CNH<sub>2</sub>_ads on ruthenium (10-15) | rev-vdW-DF2 | closest C(ads)–Ru(surf) contact 2.13 Å | closest N(ads)–Ru(surf) contact 2.27 Å | intramolecular C–N bond length of the adsorbed species 1.46 Å | intramolecular N–H bond length of the adsorbed species 1.03 Å
pyrrole adsorbed on bare RuAl(110), associative (non-dissociative) adsorption at 1.00 nm⁻² | rev-vdW-DF2 | shortest bond length between an C atom of the adsorbate and an Ru atom of the surface 2.18 Å
Me3Al on the unpassivated RuO<sub>2</sub>(110) surface, associative (non-dissociative) adsorption at 0.85 nm⁻² | r²SCAN+rVV10 (remark: the slab's magnetism is unchecked; the slab's magnetism is probably much exaggerated; at best metastable, as a reacted form is lower in r2SCAN+rVV10) | shortest bond length between an C atom of the adsorbate and an Ru atom of the surface 2.28 Å | shortest bond length between an Al atom of the adsorbate and an O atom of the surface 1.84 Å | largest change in Al-C bond length on adsorption 0.155 Å
adsorbed CH<sub>3</sub>CH<sub>2</sub>CH<sub>2</sub>CH<sub>2</sub> on the Ru/Si-terminated (110) surface of CsCl-type RuSi | rev-vdW-DF2 | closest C(ads)–Ru(surf) contact 2.23 Å | intra-adsorbate C–C bond length 1.52 Å